Computed values

Calculations on Br on S's site in InGaS2 [R3m] with the study of a defect in HSE06 (with r²SCAN+rVV10's lattice and size correction) yield a Br's donor level below the conduction-band bottom, by HSE06 of 0.19 eV, a defect's acceptor level by HSE06, above the valence-band top of 1.76 eV and a defect's deepest level by HSE06, from the nearer band edge of 0.19 eV.
Calculations on Br on O's site in Cd3SiO4F2 [Pnma] with a hydrogen-like model (on r²SCAN's band mass) (remark: a hydrogen-like estimate) yield a Br's donor level below the conduction-band bottom, by HSE06 of 0.06 eV and a defect's deepest level by HSE06, from the nearer band edge of 0.06 eV.